DFT results

| formula | symmetry | system | experiment | theory | remark | effective mass of electrons [m₀] |
|---|---|---|---|---|---|---|
| H12CuSnN2O6 | P-1 | -3% biaxial strain in the (100) plane | - | rev-vdW-DF2 | doubtful | 3.24 |
| CdAl4O7 | C2/c | -1.2% uniaxial strain along [100] | - | GGA-PBEsol | - | 0.39 |
| Mg3CdZn4O8 | Pm | +1.5% shear strain between [001] and [010] | - | GGA-PBE | - | 0.22 |
| CsAu3S2 | P-3m1 | - | - | GGA-PBEsol | - | 0.34 |
| Bi2Se3 | Pnma | at 1.5 GPa | Bi2Se3 (R-3m) at ambient pressure: electron mass 0.16 m_e (density-of-states, from transport, extrapolated to band edge) | GGA-PBEsol | - | 0.34 |
| ordered Si0.75Ge0.25O2 | C2 | +2.25% shear strain between [010] and [001] | - | WC | - | 0.61 |
| high quartz (SiO2) | - | at 10 GPa | SiO2 (amorphous): electron mass 0.5 m_e (film, tunnelling effective mass, thermally grown thin oxide, Fowler-Nordheim tunnelling) | TPSS | - | 0.53 |
| marcasite FeS2 | Pnnm | -0.8% uniaxial strain along [001] | - | r²SCAN | - | 1.58 |
| LiBiSe2 | R-3m | - | - | r²SCAN | - | 0.21 |
| ordered Ga0.5Al0.5As0.5P0.5 | I2_12_12_1 | - | - | GGA-PBEsol | doubtful | 0.16 |
| LuScSi2O7 | C2/m | C2 order with 67% unlike pairs | - | mBJ | - | 4.24 |
| ordered AlTe0.5Se0.5 | P-6m2 | +4.5% shear strain between [11-20] and [0001] | - | PBE+D3(BJ) | doubtful | 0.43 |